Computed values

Within DFT-HSE06, ordered Hf₁.₅Zr₀.₅Pt₂GaBi (space group C2) is found to have a hole effective mass m_h* harmonically averaged over directions of 0.414 m_0 and a Zr₂Pt₂GaBi–Hf₂Pt₂GaBi mixing energy (I4̄2d endmembers as reference) of -0.385 meV/atom.
CuAgMnSiS₄ (space group I4̄) was studied in DFT-PBEsol, where its hole effective mass m_h* harmonically averaged over directions equals 0.451 m_0, its G_H equals 22.46 GPa, its E_VRH equals 61.57 GPa, its highest Gamma-point phonon wavenumber of the calculated cell equals 478.4 cm^-1, its maximum local spin moment equals 4.112 μB and its Cu₂MnSiS₄–Ag₂MnSiS₄ mixing energy (I4̄2m endmembers as reference) equals 5.077 meV/atom.
CuAgB₂C₈N₈ (space group F4̄3m) was studied in DFT-PBEsol, where its hole effective mass m_h* harmonically averaged over directions equals 4.901 m_0, its G_H equals 5.67 GPa, its E_VRH equals 16.47 GPa, its highest Gamma-point phonon wavenumber of the calculated cell equals 2353 cm^-1, its median ħω of optical transitions equals 7.307 eV and its ν_H equals 0.451.
A freestanding sheet of CrAlSe₃ (space group P2₁/m) (2 layers thick) was studied in HISS, where its hole effective mass m_h* harmonically averaged over directions equals 0.413 m_0 and its maximum local spin moment equals 3.181 μB.